Calculated properties

triclinic CdZnP8 in P-1, no. 2, in the ZnCdAs8 lattice
functional: HSE06
computed direct band gap: 1.579 eV